Calculations on Si substituting for Mo at the Σ5 (310)[001] symmetric tilt grain boundary in bcc Mo (one Si atom per 0.31 nm² of boundary, pulled along its normal at 0 K with the lateral lattice held, 52-site bicrystal 5.2 Å across at its narrowest with boundaries 13 Å apart, strain counted from the clean bicrystal's length, tension positive) with PBEsol yield a normal stress under 0% tensile strain of 3.4 GPa, a normal stress under 3% tensile strain of 13.4 GPa, a normal stress under 6% tensile strain of 21.6 GPa, a normal stress under 9% tensile strain of 27.8 GPa and a normal stress under 12% tensile strain of 30.0 GPa.
With r2SCAN, we obtain for P solute occupying an interstice in the Σ9 (114)/[1-10] symmetric tilt GB of bcc W (one P atom per 0.21 nm² of boundary, pulled along its normal at 0 K with the lateral lattice held, 34-site bicrystal 4.5 Å across at its narrowest with boundaries 13 Å apart, strain counted from the clean bicrystal's length, tension positive) (remark: not fully relaxed) a normal stress under 15% tensile strain of 17.3 GPa.